Calculated properties

The 96 O atoms in amorphous In-Zn oxide (In:Zn = 2:1) (defect-free, quenched sample 5) was studied in r²SCAN (remark: not checked against measurements; a learned potential made the glass), where its standard deviation of the initial-state O 1s core-level shift across atoms equals 0.28 eV, its most negative initial-state O 1s XPS chemical shift from the mean binding energy equals -0.68 eV and its highest O 1s binding energy shift from the atoms' average in the initial-state approximation equals 0.73 eV.
the reaction Ru(PhEt)(chd)* → Ru(cyclo[C(CH2CH2)CHCHCHCHCH])(chd)* + H* on Ru(10-15) precovered with 11.8 H per nm² (1.69 nm² cell, PhEt: ethylbenzene, chd: 1,3-cyclohexadiene) was studied in r2SCAN+rVV10//rev-vdW-DF2 (remark: the same calculation in rev-vdW-DF2 missed its lab check on clean surfaces' barriers; any barrier to entering the layer is left out), where its TS energy vs. gas-phase reactant equals -3.61 eV.
Within GGA-PBEsol, the band of the antisymmetric C-H stretch of CH3 bonded to Si (2 modes per cell) at the reacting site after the step SiH3CH3(g) → SiH2CH3* + H* (at the two atoms of one dimer (bare Si and bare Si)) on clean Si0.25Ge0.75(001)-2×1 (2.5 nm² cell) (remark: the product may have lower forms) is found to have an intensity-weighted mean harmonic frequency of 3040 1/cm.
atomic oxygen adsorbed on the Mo(110) surface with 2.3 preadsorbed acetylacetonate ligands per nm² (1.75 nm² cell, acac: acetylacetonate) was studied in RPBE//rev-vdW-DF2 (remark: the same calculation in rev-vdW-DF2 missed its lab check on clean surfaces; the layer has a lower arrangement that the search missed), where its reaction energy of formation from gaseous H2O and gaseous H2 equals -1.24 eV.
a polar o-phase (Pca21) ZrO2 (100) film with 6 layers of metal ions and vacuum on both sides (polar axis c, 1×2 cell, bare, doped with 2 Sm for Zr and 1 O vacancy per 51 Å² cell, dopants in the second cation layer) was studied in LDA on r2SCAN+rVV10 geometries (remark: not checked against measurements), where its Sm incorporation energy from bixbyite Sm2O3 with monoclinic ZrO2 formed equals 0.329 eV per Sm and its doping-induced change in the vacuum level difference (dopant-side surface minus opposite surface) equals -0.40 eV.
A free-standing 1.09 nm thick (111) film of RuSi in Pm-3m (13 atomic layers, both faces Si-terminated, 300 K, current along [1-21]) was studied in PBEsol on rescaled r2SCAN geometries (remark: not checked against measurements), where its σ/σ_bulk (same constant τ) equals 0.925.
a 6-atom Mn cluster on Pt(111) (unreacted with the surface) was studied in r2SCAN+rVV10 (remark: this method missed its lab check), where its total energy difference, heaped or upright configuration minus flat-lying configuration equals 1.80 eV.
The reaction Si-H* + SiH3(NiPr2) → Si-SiH3* + HNiPr2 (ligand exchange on a hydrogen-ended surface) on Si(110), with one H on each top Si atom (1.25 nm² cell) was studied in HSE06-D3(BJ)//r2SCAN+rVV10 (remark: not checked against measurements), where its reactant adsorption energy (negative if bound) equals -0.54 eV, its energy change on going from the separated reactants to the separated products equals -0.11 eV, its E(adsorbed products) − E(separated reactants), before desorption equals -0.47 eV and its product desorption energy equals 0.36 eV.
Rh_6/β-Si3N4(10-10), NH2 density 4.5 nm⁻², NH density 4.5 nm⁻² (lowest form found, unreacted with the surface) was studied in HSE06+D3(BJ)//r2SCAN+rVV10 (remark: the same calculation in r2SCAN+rVV10 missed its lab check; may include a change of the surface itself; an atom lies within the surface), where its cohesive energy per atom of the adsorbed cluster, including its bonding to the surface, vs. free atoms (positive = bound) equals 3.05 eV and its energy cost of dividing into two surface-bound clusters with 4 and 2 atoms equals 2.66 eV.
a bilayer of GaSe-type Ga2SSe (S-Ga-Ga-Se from the bottom) on SnS2 in AbC BccB stacking (sites lettered from the bottom, anions in capitals, strained to a common lattice) was studied in HSE06-D3(BJ) on r2SCAN+rVV10 geometries (remark: not checked against measurements; sensitive to the layer spacing, which this method didn't relax), where its energy relative to AbC AbbA stacking equals 3.12 meV per unit cell.
Within r2SCAN with HSE06 band edges, an interstitial Mo atom (Mo(i)) in rhombohedral LaAlO3 (remark: a lower state may be missing; the guest may have taken a host atom's site; an unsure finite-size correction; such peaks were too low in GaN) is found to have a PL band maximum ħω_max for radiative capture of a CBM electron in charge state +4 of 1.29 eV.
Sc on Hf's site next to interstitial H in HfZrO4 in Pc (polar orthorhombic phase, Hf and Zr in alternate (001) planes, charge -1, spin 1/2, about C1 symmetry, nucleus: Zr with 7 O at 2.05 to 2.25 Å, 3.54 Å from the atom with the most spin) was studied in HSE (remark: hardly checked against measurements for such a metal; this charge is never the stable one; the orbital term is left out, and may be large; the isotropic part lacks core polarization), where its ⁹¹Zr anisotropic hyperfine coupling constant b (A∥ = a + 2b) equals 0.94 MHz.
A surface Ga atom (bonded to 3 O, and to N of the adsorbate; level with the adsorbate-free surface's top heavy atom) beside intact adsorbed SiMe3(NMe2) on pristine β-Ga2O3(010) (coverage 0.73 per nm²) was studied in HSE06 ΔSCF on r2SCAN+rVV10 geometries (remark: its lab check passed, but had no case like this; the surface is metastable, as it has a lower form), where its gallium 2p3/2 core-electron binding energy shift (ΔCEBE) from the same level in the substrate equals -0.19 eV.
Within G0W0@ωB97X-D3(BJ)//ωB97X-D3(BJ), gaseous TaCl4(Me-amd) (name: tetrachloro(N,N'-dimethylacetamidinato)tantalum) (remark: not checked against measurements) is found to have a binding energy of occupied level 7, counted from the highest, with levels of like energy grouped of 12.2 eV, a binding energy of occupied level 8, counted from the highest, with levels of like energy grouped of 12.5 eV, a binding energy of occupied level 9, counted from the highest, with levels of like energy grouped of 12.8 eV, a binding energy of occupied level 10, counted from the highest, with levels of like energy grouped of 13.3 eV, a binding energy of occupied level 11, counted from the highest, with levels of like energy grouped of 13.5 eV and a binding energy of occupied level 12, counted from the highest, with levels of like energy grouped of 13.8 eV.
Within r²SCAN, an O atom (bonded to 1 Ga and 3 Zn; 3.46 Å from the defect) at an O vacancy with one H 2.2 Å away (charge -1; as H on metal; the missing O was bonded to 1 Ga and 3 Zn; the metals nearest to the vacant site are Ga at 1.5 Å, Zn at 1.7 Å, Zn at 1.8 Å, Zn at 2.0 Å and Ga at 3.3 Å) in amorphous Ga-Zn oxide (Ga:Zn = 1:1) (remark: such values missed their lab check; a learned potential made the glass; metals trap two of the electrons) is found to have a ¹⁷O NMR quadrupolar coupling parameter C_Q of -3.04 MHz and an asymmetry parameter η of the electric field gradient tensor of 0.79.
Within ωB97M-V//r2SCAN+rVV10, the reaction O-H* + Ta(NMe2)5 → O-Ta(NMe2)4* + HNMe2 (first ligand exchange) on amorphous HfO2 with 6.7 OH/nm² (1.19 nm² cell) (remark: r2SCAN+rVV10 missed its lab check on barriers; a barrierless path may exist; one patch of a glass that a learned potential made; the path ends above the lowest product, and the step's own rise may be far lower) is found to have an overall reaction barrier, maximum energy rise from any state to a subsequent state, including product desorption of 0.40 eV.
An O atom (bonded to 3 In; 2.77 Å from the defect) at an O vacancy with one H 4.3 Å away (charge -1; as H on metal; the missing O was bonded to 2 In and 1 Ga; the metals nearest to the vacant site are In at 1.8 Å, In at 2.0 Å, In at 2.2 Å, In at 2.3 Å and In at 3.8 Å) in amorphous indium-gallium oxide (2:1 In:Ga) was studied in r²SCAN (remark: not checked against measurements; a learned potential made the glass; it may ionize in a larger cell; metals trap two of the electrons, and in HSE06 such forms are almost never as stable as charge +1; without the cell's charged background, about 0.2 eV higher per unit of positive charge; with the core hole its sign may differ), where its initial-state O 1s binding energy relative to the average for oxygen in the defect-free film equals -0.49 eV and its initial-state O 1s core-level shift (CLS) from the same atom's binding energy in the pristine structure equals -0.10 eV.
The reaction Ga-O + NH3 → Ga-NH2 + H-O of one molecule with one Ga-O bond in amorphous InGaZnO4 (at one 1.85 Å bond picked for a low product, with the attacked Ga bonded to 5 O, and the leaving O to 1 Ga and 2 In at angles of 97° and 150° to the bond) was studied in r2SCAN on r2SCAN+rVV10 geometries (remark: not checked against measurements; a learned potential made the glass; other bonds change too; the search is unsure in glasses with a metal; includes a lasting rearrangement of the glass), where its pre-reactive complex energy relative to the separated reactants (free molecule and empty glass) equals 0.08 eV.
Within harmonic transition-state theory on optB88-vdW//rev-vdW-DF2, the reaction Si2Cl6* → 2 SiCl3* on Si-terminated PtSi(011) (axes b < a < c) precovered with 17.7 Pt per nm² (1.58 nm² cell) (remark: the same calculation in rev-vdW-DF2 missed its lab check on clean surfaces' barriers; a lower path, on which other bonds change too, may exist; only an estimate, as no saddle converged; may be too fast, as any rise to the separated fragments isn't counted) is found to have a base-10 logarithm of the forward reaction rate constant in s⁻¹ at 200 °C of 7.3, a base-10 logarithm of the forward reaction rate constant in s⁻¹ at 300 °C of 8.3, a base-10 logarithm of the forward reaction rate constant in s⁻¹ at 400 °C of 9.0 and a reactive sticking coefficient at 300 °C (log10) of -1.0.
Within PBEsol on rescaled r2SCAN geometries, a free-standing 0.78 nm thick (111) film of OsAl in Pm-3m (9 atomic layers, both faces Al-terminated, 300 K, current along [10-1]) (remark: not checked against measurements) is found to have a ballistic electrical conductance per unit transverse length of 8.00 G₀/nm, a Sharvin conductance per unit area of 0.797 ×10¹⁵ S/m², a ratio of ballistic conductance per cross-sectional area to that of the bulk of 0.581 and a σ/σ_bulk (same constant τ) of 0.265.
the reaction Ti(C6H6)2* → Ti(cyclo[CCHCHCHCHCH])(C6H6)* + H* on Si-terminated C54-TiSi2(111) precovered with 8.8 Cl per nm² (1.82 nm² cell) was studied in harmonic transition-state theory on RPBE//rev-vdW-DF2 (remark: the surface itself rearranges; an adsorbed state may be short-lived; the layer has a lower arrangement that the search missed; the barrier may be far too high, as the path may not begin at the reactant's lowest pose; the layer rearranges into a higher form than its reference, and a lower one may exist; may include a further rebuilding of the surface; only an estimate, as no saddle converged; may be too fast, as any rise to the separated fragments isn't counted), where its base-10 logarithm of the forward reaction rate constant in s⁻¹ at 200 °C equals -5.2, its base-10 logarithm of the forward reaction rate constant in s⁻¹ at 300 °C equals -2.1 and its base-10 logarithm of the forward reaction rate constant in s⁻¹ at 400 °C equals 0.1.
Al-site Ca (CaAl) in α-Al2O3 in R-3c (charge +1, spin 1, about C1 symmetry, nucleus: O with 3 Al at 1.86 to 1.95 Å, 1 O at 2.14 Å and 1 Ca at 2.16 Å, 2.14 Å from the atom with the most spin) was studied in HSE, where its isotropic ¹⁷O HFCC equals -32.8 MHz, its ¹⁷O anisotropic hfi parameter (A∥ − a)/2 equals -36.2 MHz, its ¹⁷O quadrupole coupling constant equals -6.76 MHz, its η_Q equals 0.25, its Voronoi spin population of the atom equals 0.433 electrons and its s-orbital spin population in the atom's PAW sphere equals 0.011 electrons.
Within HISS, an O vacancy in the interfacial region between Al2O3 and the In-terminated InP(001) substrate (0.1 Å into the amorphous Al2O3 from interface 1, the upper cation-terminated (001) face of InP against Al2O3, at a site bonded to 1 Al + 2 In) (remark: one site in one model; includes a wider rearrangement of the stack; not converged with the cell's size; a lower structure may be missing; the same calculation in HSE06 missed its lab check) is found to have a U_eff = E(q+1) + E(q−1) − 2E(q) at q = +1 of -0.38 eV.
Within r2SCAN on an unrelaxed geometry taken from a crystal, gaseous Co(C12H12) (C12H12 has SMILES c1c[cH-]c(CCc2ccc[cH-]2)c1) (from the crystal with space group P-3c1, 18 formula units per primitive cell) is found to have a S = 3/2 − S = 1/2 energy difference of 93 kJ/mol and a S = 5/2 − S = 1/2 energy difference of 514 kJ/mol.